Calculations on Y3PdAg2 (space group P4/mmm) (at 1.5 GPa) with PBEsol+DMFT yield a maximum long-time d-shell magnetic moment in the paramagnetic phase of 0.000 μB, a largest instantaneous d-electron local moment of 0.747 μB and a ratio of the quasiparticle effective mass to the band mass of 1.002.
Calculations on Mo3PdSe8 (space group R-3) with PBEsol+DMFT yield a maximum long-time d-shell magnetic moment in the paramagnetic phase of 1.226 μB and a largest instantaneous d-electron local moment of 2.111 μB.
With PBEsol+DMFT, we obtain for FePt2Ni (space group P4/mmm) a maximum long-time d-shell magnetic moment in the paramagnetic phase of 2.817 μB and a largest instantaneous d-electron local moment of 2.980 μB.
Calculations on YCo2Ge2 (space group I4/mmm) with PBEsol+DMFT yield a maximum long-time d-shell magnetic moment in the paramagnetic phase of 0.196 μB, a largest instantaneous d-electron local moment of 1.411 μB and a ratio of the quasiparticle effective mass to the band mass of 1.339.
Calculations on Ti2N (space group P-3m1) (on the lattice of Hf2N) with PBEsol+DMFT yield a maximum long-time d-shell magnetic moment in the paramagnetic phase of 0.155 μB, a largest instantaneous d-electron local moment of 1.564 μB and a ratio of the quasiparticle effective mass to the band mass of 1.254.
With PBEsol+DMFT, we obtain for NiZrF6 (space group Fm-3m) (+1.5% biaxial strain in the (001) plane, other dimensions held) a maximum long-time d-shell magnetic moment in the paramagnetic phase of 1.938 μB and a largest instantaneous d-electron local moment of 1.954 μB.
Calculations on ZrTaMo2 (space group Fm-3m) with PBEsol+DMFT yield a maximum long-time d-shell magnetic moment in the paramagnetic phase of 0.156 μB, a largest instantaneous d-electron local moment of 1.766 μB and a ratio of the quasiparticle effective mass to the band mass of 1.095.
Calculations on FePdPt2 (space group P4/mmm) (-0.75% uniaxial strain along [110]) with PBEsol+DMFT yield a maximum long-time d-shell magnetic moment in the paramagnetic phase of 2.930 μB and a largest instantaneous d-electron local moment of 3.062 μB.
With PBEsol+DMFT, we obtain for MoGeSi (space group C2/c) a maximum long-time d-shell magnetic moment in the paramagnetic phase of 0.009 μB, a largest instantaneous d-electron local moment of 1.712 μB and a ratio of the quasiparticle effective mass to the band mass of 1.071.
Calculations on SrCa2LaNi (space group P4/mmm) with PBEsol+DMFT yield a maximum long-time d-shell magnetic moment in the paramagnetic phase of 0.007 μB, a largest instantaneous d-electron local moment of 0.922 μB and a ratio of the quasiparticle effective mass to the band mass of 1.023.
Calculations on BaMnWO6 (space group P312) (+1% uniaxial strain along [11-20]) with PBEsol+DMFT yield a maximum long-time d-shell magnetic moment in the paramagnetic phase of 2.958 μB and a largest instantaneous d-electron local moment of 3.160 μB.
Calculations on NbZn (space group P2_1/m) (on the lattice of MoZn) with PBEsol+DMFT yield a maximum long-time d-shell magnetic moment in the paramagnetic phase of 0.142 μB, a largest instantaneous d-electron local moment of 1.749 μB and a ratio of the quasiparticle effective mass to the band mass of 1.099.
Calculations on Ba2Fe2Rh2BiAs3 (space group C2) with PBEsol+DMFT yield a maximum long-time d-shell magnetic moment in the paramagnetic phase of 0.651 μB, a largest instantaneous d-electron local moment of 1.950 μB and a ratio of the quasiparticle effective mass to the band mass of 1.441.
With PBEsol+DMFT, we obtain for MgTiCu2Ga2 (space group P-3m1) (on the lattice of MgScCu2Ga2) a maximum long-time d-shell magnetic moment in the paramagnetic phase of 0.141 μB, a largest instantaneous d-electron local moment of 1.670 μB and a ratio of the quasiparticle effective mass to the band mass of 1.128.
With PBEsol+DMFT, we obtain for MoPdNi4 (space group F-43m) a maximum long-time d-shell magnetic moment in the paramagnetic phase of 0.138 μB, a largest instantaneous d-electron local moment of 1.846 μB and a ratio of the quasiparticle effective mass to the band mass of 1.601.
Calculations on MgLaNi2P2 (space group P-3m1) with PBEsol+DMFT yield a maximum long-time d-shell magnetic moment in the paramagnetic phase of 0.063 μB, a largest instantaneous d-electron local moment of 0.950 μB and a ratio of the quasiparticle effective mass to the band mass of 1.219.